perovskite BaZrO3 with 6 Zr replaced by Hf in a supercell of 8 formula units (one quasi-random cell, stress-free, space group Pmma, pseudocubic axes a ≤ b ≤ c) was studied in GGA-PBEsol (remark: not checked against measurements; its symmetry isn't settled), where its a-axis lattice constant equals 4.160 Å, its lattice parameter b equals 4.160 Å, its c-axis length equals 4.169 Å, its Vf.u. equals 72.15 Å³ and its average bond angle at anions shared by neighboring octahedra equals 175.3 degrees.
A surface Ga atom (bonded to H and 3 O; 0.1 Å above the adsorbate-free surface's top heavy atom) beside the adsorbed product of the step H2 → H* + H* (H2 dissociates at a bond to H) on beta-Ga2O3 (010) (clean surface) (at a coverage of 0.73/nm²) was studied in r2SCAN+rVV10 (remark: the surface is metastable, as it has a lower form; the product may have lower forms), where its bonded Ga–H distance equals 1.53 Å, its length of the shortest gallium–oxygen bond equals 1.86 Å and its d_max(Ga–O) equals 1.93 Å.
Within HSE06-D3//r2SCAN+rVV10, MeOH adsorbed on 4H-SiC(000-1), with one H on each top C atom (adsorbed without dissociation, 1.02/nm²) (remark: not checked against measurements) is found to have an adsorption energy (negative if bound) of -0.27 eV.
Mn on Ga's site in InGaZnO4 in P2/m (Ga and Zn ordered in rows, charge -1, spin 5/2, about Cs symmetry, nucleus: Ga with 5 O at 1.84 to 2.22 Å, 3.33 Å from the atom with the most spin, mean of 2 alike) was studied in r2SCAN on HSE06 geometries, where its N↑ − N↓ in the atom's Voronoi cell equals 0.007 electrons.